wurtzite-stannite Cu₂HgS₄Si
functional: r2SCAN
computed least direct gap: 0.73 eV

MgSiN₂ (magnesium silicon nitride) (space group Pna2₁), temperature: 300
functional: Boltzmann equation in PET-MAD, on a structure that the potential relaxed and DFT didn't
share of the lattice thermal conductivity that is tunnelling between modes at 300 K by the Boltzmann equation in a learned potential: 0.69 %
share of the heat-carrying phonons' scattering that is by four-phonon collisions at 300 K by the Boltzmann equation in a learned potential: 2.0 %
free path beyond which half of the heat is carried at 300 K by the Boltzmann equation in a learned potential: 181.2 nm
lattice thermal conductivity along a at 300 K by the Boltzmann equation in a learned potential: 46.37 W/(m K)
lattice thermal conductivity along b at 300 K by the Boltzmann equation in a learned potential: 49.85 W/(m K)
lattice thermal conductivity along c at 300 K by the Boltzmann equation in a learned potential: 49.44 W/(m K)

zinc blende magnesium monosulfide
functional: r²SCAN+rVV10
lattice thermal conductivity in its best direction at 300 K by the Boltzmann equation in r2SCAN: 41.97 W/(m K)

In₅Lu₃O₁₂ (space group Ia-3d)
functional: r2SCAN
volume: 13 Å³/atom

AuInO₂ (space group P6₃/mmc)
functional: r2SCAN
density: 9.67 g/cm³
energy above competing phases: 22 meV/atom
cohesive energy: 4.02 eV/atom

AlErMn (space group Imma)
functional: r2SCAN
volume: 19 Å³/atom

MoTc (space group Pm-3m)
functional: r²SCAN, from the Fermi surface
mean plasma frequency: 8.79 eV

BaGa2O4 (space group P63)
functional: HSE06
computed least direct gap: 4.84 eV